{"formula": "Mo(110), with half a layer of O in threefold hollows (2×1)", "case": "one impact of a neutral 50 eV Ar atom, incident along the normal, on a line that passes 0.72 Å from O 1.1 Å above the top and 0.97 Å from Mo 0.1 Å below the top, slab at 0 K, depths below the host's highest atom, negative above it", "xc": "r2SCAN molecular dynamics", "remark": "one trajectory, not a mean", "kinetic energy of the slab (at 0.8 fs) [eV]": 0.00, "kinetic energy of the slab (at 5 fs) [eV]": 0.00, "kinetic energy of the slab (at 9.2 fs) [eV]": 0.03, "kinetic energy of the slab (at 13.6 fs) [eV]": 1.02, "kinetic energy of the slab (at 18.5 fs) [eV]": 6.22, "kinetic energy of the slab (at 26 fs) [eV]": 12.73}